KLiI2Br6 (P1, #1)
functional: r2SCAN+rVV10
theoretical E_gap with SO coupling: 0.00 eV

MgGeIrO6 (P-31c, #163)
functional: r2SCAN
bulk modulus divided by modulus of rigidity: 1.83
compressional wave velocity: 6.04 km/s
transverse acoustic velocity: 3.40 km/s
average elastic wave velocity vm: 3.78 km/s
ΘD: 512 K
amorphous limit of the lattice thermal conductivity: 1.5 W m-1 K-1